Calculated properties

Q: What does rev-vdW-DF2 on r2SCAN+rVV10 geometries give for one Kr atom in OSG (SiCOH) with a Si-CH₂-Si to Si-O-Si ratio of 1:3 (Si₃₂C₁₆O₄₈H₃₂ cell) (in the ring of 11 Si, 3 C and 8 O atoms forming one cell's bottleneck, centered 0.95 Å from the closest atom of the undeformed glass, with a closest contact of 2.43 Å between Kr and H) (remark: not checked against measurements; the glass is a bond-switching model)?
A: The ETS − E_gas for permeation (TS: highest point of the easiest path through the glass, gas: free-gas reference state) is 1.63 eV and the migration barrier from the lowest-energy site to the highest saddle point on the most favorable path through the glass is 1.94 eV.